DFT results

According to r2SCAN on r2SCAN+rVV10 geometries, a Si atom (in SiH; bonded to H, and to 3 Ru of the surface) of reacted SiH4 (split into SiH2 (on Ru) and 2 × H (on Ru)) on Ru(0001) with a quarter monolayer of atomic oxygen adsorbed at hcp hollows in a (2×2) arrangement (surface concentration Γ = 0.99 nm⁻²) (remark: other products may be lower) has a Bader charge of Si (ground state) of 1.69 e, a Bader charge of Si (with the core hole, counting its charge) of 0.52 e and an adsorbate's gain of Bader electrons with the core hole (which overstates the charge transfer) of 1.84.

At the r2SCAN level, interstitial H near the interface of nitrided SiO2 on 4H-SiC(11-20) (5.3 Å into the 4H-SiC from interface 2, bonded to 1 C + 1 Si at charge +1, bonded to 4 Si at charge -1) (remark: one site in one model; a metastable level in HSE06; its depth differs with its charge; the same calculation in HSE06 missed its lab check) shows a transition level above valence band of 4H-SiC (0/-1) of 0.84 eV.

At the r2SCAN level, an O atom (bonded to 2 In and 1 Zn; 3.18 Å from the defect) at an O vacancy holding one H (charge +1; as H on metal; the missing O was bonded to 4 In; nearest metals In at 2.0 Å, In at 2.3 Å, In at 2.4 Å, In at 2.4 Å and In at 3.4 Å) in amorphous In-Ga-Zn-O (In:Ga:Zn = 3:1:2) (remark: such values missed their lab check; a learned potential made the glass; the structure isn't a minimum in HSE06; includes a lasting rearrangement of the glass) shows a quadrupole coupling C_Q of ¹⁷O of 4.90 MHz and a field-gradient asymmetry η of 0.42.

At the r2SCAN with spin–orbit coupling level, Rb2Au3Tl [Pmma, No. 51] (relaxed using the r2SCAN functional, a the shortest axis and c the longest) shows a mean Fermi velocity of 5.38 ×10⁵ m/s.

According to PBEsol at r2SCAN's lattice, the (O_{i} + C_{i}) complex in 4H-SiC (4H polytype, charge 0, C1 symmetry, local vibrational mode: the highest of 6) has a harmonic wavenumber of 1244 cm-1.

According to ωB97X-D3(BJ), gaseous GeH(NH2)⁺ (doublet, cation of: amidohydridogermanium) has a Hirshfeld charge on the Ge atom of 0.78 e, a Hirshfeld charge on the lone H on the central Ge of 0.07 e, a Hirshfeld charge on the amido ligand of 0.15 e, a Hirshfeld spin population on the Ge atom of 0.76, a Hirshfeld spin population on the lone H on the central Ge of 0.17 and a Hirshfeld spin population on the amido ligand of 0.07.

At the r2SCAN+rVV10 level, NaCl-type AlN with magnesium substituting for 4.17% of the cations and oxygen for 4.17% of the anions (0 GPa, Al46Mg2N46O2 quasirandom supercell, single configuration) (remark: this method missed its lab check) shows an energy relative to the wurtzite phase of 274.7 meV per formula unit.

At the ωB97X-D3(BJ) level, gaseous NiCl2(OMe2)⁻ (doublet, in loosely held pieces, anion of: dichloro(dimethyl ether)nickel) shows a Hirshfeld charge on the Ni atom of -0.05 e, a Hirshfeld charge on each Cl atom of -0.43 e, a Hirshfeld spin population on the Ni atom of 0.95 and a Hirshfeld spin population on each Cl atom of 0.03.

According to B2GP-PLYP-D3(BJ)//ωB97X-D3(BJ), the gas-phase dissociative ionization e⁻ + Pt(MeCp)Me2 → PtMe2⁺ + MeCp + 2 e⁻ (remark: not checked against measurements) has a thermochemical threshold energy at 0 K of 10.83 eV.

According to r2SCAN with HSE06 band edges, the point defect Cr_{i} in MgAl2O4 spinel [Fd-3m, No. 227] (remark: a lower state may be missing; an unsure finite-size correction) has a zero phonon line (hole capture at charge +2) of 4.09 eV, a relaxation energy (hole capture at charge +2) of 2.11 eV, a mean phonon energy (hole capture at charge +2) of 71 meV, a classical barrier to nonradiative capture (hole capture at charge +2) of 0.46 eV and an emission width at 300 K (hole capture at charge +2) of 0.97 eV.

At the TASK on r2SCAN+rVV10 geometries level, a shorted capacitor of tetragonal (P4mm) BaTiO3 (001) between Au(001) electrodes (17 cation planes thick, ending in BaO, fcc Au strained to fit the film, abrupt single-domain model) (remark: not checked against measurements) shows an out-of-plane electric field in the film (negative if it opposes the polarization) of -1.7 MV/cm.

According to rev-vdW-DF2 on r2SCAN+rVV10 geometries, the reaction Si-O + NH3 → Si-NH2 + H-O of one molecule with one Si-O bond in H-containing amorphous SiOCN (11 at.% H, simulated as Si40O40N18C10H14) (lowest identified by screening such bonds) (remark: the same calculation in r2SCAN+rVV10 missed its lab check on reaction energies; the glass is a bond-switching model) has a reaction energy (from the free gas and the empty glass, negative if favourable) of -0.90 eV.

According to r2SCAN+rVV10, H2 adsorbed on a full inhibitor layer of 3-hexyne (bound by hexyne + H* → C6H11*; 2.7 per nm²) on amorphous TiO2 with 4.1 OH per nm² (1.46 nm² cell) (remark: one patch of a glass that a learned potential made) has a shortest distance from the molecule's H to the surface's C of 2.87 Å and a net Bader charge of the adsorbed molecule of -0.01 e.

According to rev-vdW-DF2//r2SCAN+rVV10, the reaction Co* + 2 Cl* + HNMe2(g) → Co vacancy + CoCl(NMe2)(g) + HCl(g) at a top Co atom (originally bonded to 5 Cl) on (10-14) facet of CoCl2 (1.49 nm² supercell) (remark: r2SCAN+rVV10 missed its lab check on which materials etch; its electronic state is in doubt) has an overall reaction energy per atom removed of 2.83 eV.

At the r2SCAN-D4/SMD//B3LYP-D4 level, the wet-etch step in which HF and H3O⁺ in water jointly break the Si-N bond of the SiCN cluster model Si(NH2)3-NHSi(CH3)3 (3 additional explicit water molecules, 1 M preassociated etchant, associative pathway) (remark: this method missed its lab check; the change with temperature is unreliable; probably overstates the barrier, as another protonated group would leave first; ωB97M-V's Si-N barriers are far below those from measured etch rates) shows a log10 of the Eyring rate per bond in s⁻¹ (80 °C, 1 mol/L of preassociated etchant) of 5.1.

According to optB88-vdW//r2SCAN+rVV10, the reaction MoO2Cl2 → MoO2Cl* + Cl* at a full inhibitor layer of ethanol (bound by EtOH → C2H5O* + ½ H2; 4.2 per nm²) on Pt (111), bare (surface cell area 1.67 nm²) (remark: not checked against measurements; the inhibitors move aside, over an unknown barrier; the reference layer relaxed to a lower form) has a reaction energy (from the separated reactants to the adsorbed products) of -0.37 eV.